* ordered Sn0.25Ge0.75 (space group #63): hybrid DFT (HSE06) mean density of states in a window of roughly ±0.2 eV centred on EF 0.011 states/eV per atom